DFT results

r2SCAN+rVV10 gives SrTiO3 (perovskite, 8 f.u.) with Er-for-Ti substitution (×2) and O vacancy (×1) (most stable of the configurations tested, unstressed, P1 space group) (remark: not checked against measurements) an effective number of neighbours coordinating titanium of 5, a largest Ti displacement magnitude u_max from ideal positions of 0.21 Å, an average distance from Er to its bonded neighbors of 2.181 Å, a minimum Er bond distance d_min of 2.121 Å, an effective number of neighbours coordinating erbium of 5.9 and a largest Er displacement magnitude u_max from ideal positions of 0.14 Å.
r2SCAN+rVV10 gives rs-Al0.67Sc0.33N with 4.17 cation% Ca and 4.17 cation% Ti (zero stress, one Al28Sc16Ti2Ca2N48 special quasirandom structure (SQS)) an effective number of nearest neighbors of Ti of 5.7, a mean bond length at Ti sites of 2.071 Å, an effective number of nearest neighbors of N of 5.7 and a mean bond length at N sites of 2.109 Å.